Simulation summary

Task: estimate the GGA-PBEsol result for randomly placed interstitial N atoms in NiSi [Pnma] (12.0 per 100 lattice sites) (remark: a cell changed shape, which a film might not allow).
Answer: typical distance from N to the nearest N 3.44 Å, typical distance from N to the nearest Ni 1.93 Å, typical distance from N to the nearest Si 1.74 Å, typical distance from Ni to the nearest Ni 2.57 Å, typical distance from Ni to the nearest Si 2.26 Å and typical distance from Si to the nearest Si 2.66 Å

Q: What does GGA-PBEsol give for random vacancies on the W sublattice of tetragonal ditungsten nitride [I4_1/amd] (3.1 defects per 100 lattice sites, i.e. 5% of the W sublattice)?
A: The typical distance from N to the nearest N is 2.83 Å, the typical distance from N to the nearest W is 2.09 Å and the typical distance from W to the nearest W is 2.71 Å.

Q: What does GGA-PBEsol give for randomly located nitrogen interstitial defects (N_i) in cubic IrAl [Pm-3m] (2.8 per 100 host sites, initial site from a DFT search) (remark: the interstitials may not be on their most stable site; many interstitials left their starting site)?
A: The typical distance from N to the nearest N is 4.09 Å, the typical distance from N to the nearest Al is 1.87 Å, the typical distance from N to the nearest Ir is 1.98 Å, the typical distance from Al to the nearest Al is 2.94 Å, the typical distance from Al to the nearest Ir is 2.54 Å and the typical distance from Ir to the nearest Ir is 2.95 Å.

Q: What does GGA-PBEsol give for amorphous solid TiN (amorphized by a melt-quench cycle) (remark: one sample is partly crystalline; a learned potential made the glass)?
A: The typical distance from N to the nearest N is 2.67 Å, the typical distance from N to the nearest Ti is 1.98 Å and the typical distance from Ti to the nearest Ti is 2.76 Å.